Computed values

When PbNi3P4O14 (P21/c) is calculated with r2SCAN+U, the bulk modulus K is 107 GPa.